Computed values

Mo3Al [Pm-3n], dissolved Mg, rich limits set by the pure elements or spontaneous vacancies, ignoring other compounds
functional: r2SCAN meta-GGA
remark: this method missed its lab check; this route is in doubt
equilibrium activation energy of diffusion by Mo vacancies, from its most stable site (Mo-rich): 7.09 eV
equilibrium activation energy of diffusion by Mo vacancies, from its most stable site (Al-rich): 5.81 eV

molybdenum mononitride [No. 62], Be dissolved, rich limits set by the pure elements or spontaneous vacancies, ignoring other compounds
functional: optB86b-vdW on r²SCAN geometries
remark: the same calculation in r2SCAN missed its lab check; the perfect host can distort, which makes this less sure; this route is in doubt
equilibrium activation energy of diffusion by Mo vacancies, from its most stable site (Mo-rich): 3.15 eV
equilibrium activation energy of diffusion by Mo vacancies, from its most stable site (N-rich): 2.08 eV

trimolybdenum silicide [No. 223], V dissolved, rich limits set by the pure elements or spontaneous vacancies, ignoring other compounds
functional: optB86b-vdW on r²SCAN geometries
remark: the same calculation in r2SCAN missed its lab check
equilibrium activation energy of diffusion by Mo vacancies, from its most stable site (Mo-rich): 5.03 eV
equilibrium activation energy of diffusion by Mo vacancies, from its most stable site (Si-rich): 4.62 eV

molybdenum monocarbide [No. 187], Ta dissolved, rich limits set by the pure elements or spontaneous vacancies, ignoring other compounds
functional: optB86b-vdW on r²SCAN geometries
remark: the same calculation in r2SCAN missed its lab check
equilibrium activation energy of diffusion by Mo vacancies, from its most stable site (Mo-rich): 8.99 eV
equilibrium activation energy of diffusion by Mo vacancies, from its most stable site (C-rich): 8.54 eV